Task: estimate the LAK on r2SCAN geometries result for an H on metal at an O vacancy holding one H (charge -1; with two electrons trapped on metals) in reduced-density amorphous InGaZnO4 (ρ = 5.53 g cm⁻³) (remark: such values missed their lab check, which had only other elements; a learned potential made the glass; some sites may ionize in a larger cell; some sites aren't minima in HSE06; some sites include a lasting rearrangement of the glass; most sites are probably less stable than at charge +1).
Answer: size of the quadrupole coupling C_Q of ²H (mean over the 5 sites where it's bonded to 1 In and 1 Ga) 0.071 MHz